Crystal	Space group	Case	Functional	N(E) within ~0.4 eV of EF [states/eV per atom]
NbW4AlN6	P3m1, No. 156	-	GAM	0.617
Ba2Ag	P31m, No. 157	Cd_Ag (site 1 of 2), 1 in 9	mBEEF	1.159
Zr4CoNi	I422, No. 97	neutral V_Zr, 24-atom cell	HSE12s	0.890
Ag3SiTe4	Pmn2_1, No. 31	-	r2SCAN	0.522
ThCd2	P6/mmm, No. 191	In_Cd, 4.17% In	HSE06	0.580
ZrCu3	C2/m, No. 12	neutral Cu_Zr (20-fold site), 36-atom cell	MVS	0.770
TiPdIn	P6_3/mmc, No. 194	neutral N_i, 36-atom cell	HSE06	0.448
ordered Ni2Ge0.5Si0.5	P4mm, No. 99	neutral V_Si, 24-atom cell	optB88-vdW	0.581
Y2C2Se	P-1, No. 2	-	LDA	0.293
CaLaIr4P4	P4/mmm, No. 123	-	PBEsol	0.475
Mg2AuIn	P4/mmm, No. 123	neutral B_i, 32-atom cell	r2SCAN+D3(BJ)+SOC	0.318
CaC6	P6_3/mmc, No. 194	-	r2SCAN	0.186